DFT results

Formula; Symmetry; Functional; Colour CIELAB (L*); Colour CIELAB (a*); Colour CIELAB (b*); Colour CIELAB (C*)
IrLa2Pd3Sb4; P-4m2, No. 115; r2SCAN meta-GGA; 74; 0.00; 4; 4
NbNi2Ru; P4/mmm, No. 123; r2SCAN meta-GGA; 85; 2; 3; 3
LaRu2Ta2; I4/mmm, No. 139; r2SCAN meta-GGA; 77; 0.00; 1; 1
SrIr2GeSi; P4/nmm; r2SCAN meta-GGA; 77; 6; 4; 7
Hf4Ru2In5; P2/m; r2SCAN meta-GGA; 78; 2; 1; 2
AuInSr3; C2/m, No. 12; r2SCAN meta-GGA; 80; 0.00; 1; 1
Au4CaInY2; R-3m, No. 166; r2SCAN meta-GGA; 82; -1; 7; 7
Al3Si2Tb2; C2/m, No. 12; r2SCAN meta-GGA; 80; 0.00; -1; 1
Ba3Gd2O7; I4/mmm, No. 139; r2SCAN meta-GGA; 52; 8; 50; 50
CaCuP; I41md; r2SCAN meta-GGA; 73; 1; 6; 6
InPd6Zn; P4/mmm, No. 123; r2SCAN meta-GGA; 84; -1; 5; 5
ZrAuZn2; F-43m; r2SCAN meta-GGA; 74; 5; 0.00; 5
GaGeSn2; I-42d, No. 122; r2SCAN meta-GGA; 63; 5; -6; 8
Ga4LaNi6; P-6m2, No. 187; r2SCAN meta-GGA; 79; 0.00; 10; 10
BaCa2Si2Zn2; R-3m, No. 166; r2SCAN meta-GGA; 73; -3; -5; 6
Ag6SrY5; Cmmm, No. 65; r2SCAN meta-GGA; 68; 11; 3; 12
BNi2; I4/mcm, No. 140; r2SCAN meta-GGA; 78; 1; -4; 5
Ag9Mg3Sr; C2/m, No. 12; r2SCAN meta-GGA; 94; 0.00; 2; 2
CoMn4Ru3; P4/mmm, No. 123; r2SCAN meta-GGA; 79; 0.00; -1; 1
Ni10Si2Tb; P4/nmm, No. 129; r2SCAN meta-GGA; 82; -1; 1; 1
HV2; I41/amd, No. 141; r2SCAN meta-GGA; 79; -1; -1; 2
IrTi3Zr2; R-3m, No. 166; r2SCAN meta-GGA; 81; 0.00; 4; 4
Pt2RhV; P4/mmm, No. 123; r2SCAN meta-GGA; 85; 0.00; -2; 2
GeMg3Ni2; Fd-3m, No. 227; r2SCAN meta-GGA; 83; 2; 2; 3